Computed values

compound	case	theory	remark	solute segregation energy to the lowest-energy site from a substitutional site in bulk Cu (negative if bound) [eV]
Te solute at the Σ9(221)[11̄0] STGB in fcc Cu	one solute atom per 0.77 nm²	RPBE	the same calculation in r2SCAN missed its lab check	-0.44